We ran DFT-r2SCAN on the (11-20) surface of Ti3Rh2In3 (P-62m) and found that its specific surface energy is 1.62 J m⁻².
We ran DFT-r2SCAN on the (101) surface of Tl2GeS3 (P-1) and found that its specific surface energy is 0.11 J m⁻².